First-principles data

reaction O2* → 2 O* on Ru(10-15) precovered with 0.6 cymene per nm², 1.69 nm² cell, cymene: p-cymene; r²SCAN+rVV10//rev-vdW-DF2 (remark: the same calculation in rev-vdW-DF2 missed its lab check on clean surfaces' barriers; an adsorbed state may be short-lived; it may split as it lands; the search may have missed a lower arrangement of the layer); activation barrier from the adsorbed reactant 0.26 eV
elementary step cyclo[CH(O)CH<sub>2</sub>CH<sub>2</sub>CHCHCH<sub>2</sub>CH<sub>2</sub>CH]* → 1,5-COD* + O* over Rh(100), cod: 1,5-cyclooctadiene; r²SCAN+rVV10//rev-vdW-DF2 (remark: the same calculation in rev-vdW-DF2 missed its lab check); activation barrier from the adsorbed reactant 1.00 eV
reaction MoH2Cp2* → MoH2(Cp)* + (Cp)* on Si-terminated tetragonal MoSi2(112) precovered with 4.8 CH3 per nm², in-plane cell area 1.65 nm²; r²SCAN+rVV10//rev-vdW-DF2 (remark: the same calculation in rev-vdW-DF2 missed its lab check on clean surfaces' barriers; the surface itself rearranges; the layer rearranges into a higher form than its reference, and a lower one may exist; DFT didn't follow the whole path); activation barrier from the adsorbed reactant 2.78 eV; energy of the transition state relative to the gas-phase reactant 2.28 eV
reaction Mo(PhEt)2* → Mo(cyclo[C(CHCH3)CHCHCHCHCH])(PhEt)* + H* on Mo(110) precovered with 4.6 H per nm², 1.75 nm² cell, PhEt: ethylbenzene; optB88-vdW//rev-vdW-DF2 (remark: the same calculation in rev-vdW-DF2 missed its lab check on clean surfaces' barriers); activation barrier from the adsorbed reactant 0.44 eV
reaction Ir(cod)(Cp)* → Ir(Cp)* + cod* on Ir(211) precovered with 7.7 O per nm², 1.82 nm² cell, cod: 1,5-cyclooctadiene; r²SCAN+rVV10//rev-vdW-DF2 (remark: the same calculation in rev-vdW-DF2 missed its lab check on clean surfaces' barriers); activation barrier from the adsorbed reactant 1.64 eV
reaction Al(Me-amd)I2* → Al(Me-amd)I* + I* on Al/Cu-terminated θ-CuAl2(101), Me-amd: N,N'-dimethylacetamidinate; optB88-vdW//rev-vdW-DF2 (remark: the same calculation in rev-vdW-DF2 missed its lab check; the saddle has no imaginary mode on a rigid slab); activation barrier from the adsorbed reactant 0.08 eV; energy of the transition state relative to the gas-phase reactant -1.75 eV
the reaction Al(N(CH3)2)3Cl* → Al(N(CH3)2)2Cl* + N(CH3)2* on Al/Ru-terminated RuAl(110); rev-vdW-DF2 (remark: this method missed its lab check); activation barrier from the adsorbed reactant 0.36 eV